We ran r2SCAN meta-GGA on CaPdGe2 (space group Immm) and found that its elastic constant (C44) is 38.9 GPa, its elastic constant (C55) is 19.6 GPa and its elastic constant (C66) is 36.6 GPa. We ran r2SCAN+rVV10 on MnRhSe₄ (space group P2/m) and found that its mean Bader basin volume (Mn) is 10.4 Å³, its mean Bader basin volume (Rh) is 15.2 Å³ and its mean Bader basin volume (Se) is 23.5 Å³. When Zr₅CoBi₃ (space group P6₃/mcm) is calculated with r2SCAN meta-GGA, the shear modulus is 58.2 GPa, the Young's modulus is 147 GPa, the Poisson ratio is 0.27, the density is 9.61 g/cm³, the hydrostatic bulk modulus is 106 GPa and the universal anisotropy index is 0.08. When Ba₂AgAu₄Si₃ (space group P4̄m2) is calculated with r2SCAN meta-GGA, the electrons per atom (filled shells, Ba 5p) is 6.0, the band centre from the Fermi level (filled shells, Ba 5p) is -13.33 eV, the electrons per atom (filled shells, Ag 4d) is 9.9, the band centre from the Fermi level (filled shells, Ag 4d) is -4.80 eV, the electrons per atom (filled shells, Au 5d) is 9.6 and the band centre from the Fermi level (filled shells, Au 5d) is -5.01 eV. When La₂Rh₂Ga (space group Immm) is calculated with r2SCAN meta-GGA, the elastic constant (C44) is 11.1 GPa, the elastic constant (C55) is 13.9 GPa and the elastic constant (C66) is 21.6 GPa. We ran r2SCAN meta-GGA on TaFeCoPt (space group Pmmm) and found that its states at the Fermi level is 0.29 per eV per atom. We ran r2SCAN meta-GGA on V₃Mn₂Fe (space group P4/mmm) and found that its elastic constant (C11) is 207 GPa, its elastic constant (C12) is 45.9 GPa, its elastic constant (C13) is 46.6 GPa, its elastic constant (C33) is 223 GPa, its elastic constant (C44) is 92.9 GPa and its elastic constant (C66) is 92.0 GPa. When C18H20CoN4O6 (space group P-1) is calculated with HSE06 hybrid DFT, the calculated least direct gap is 4.21 eV. We ran r2SCAN+U on lithium nickel borate (space group P1̄) and found that its volume is 9.3 Å³/atom. When Mg2RhAu (space group P4/mmm) is calculated with r2SCAN meta-GGA, the interband ε2 (0.5 eV) is 39, the interband ε2 (0.75 eV) is 55, the interband ε2 (1 eV) is 55, the interband ε2 (1.25 eV) is 34, the interband ε2 (1.5 eV) is 31 and the interband ε2 (2 eV) is 14. We ran r2SCAN meta-GGA on Rh₄AlSi₃ (space group R3) and found that its interband ε2 (0.5 eV) is 17, its interband ε2 (0.75 eV) is 18, its interband ε2 (1 eV) is 25, its interband ε2 (1.25 eV) is 16, its interband ε2 (1.5 eV) is 14 and its interband ε2 (2 eV) is 12. We ran r2SCAN meta-GGA on Y₂Pd₃AuSi₄ (space group P4̄m2) and found that its nearest neighbours (Pd–Si) is 2.38 Å, its nearest neighbours (Au–Si) is 2.51 Å and its nearest neighbours (Y–Si) is 3.16 Å.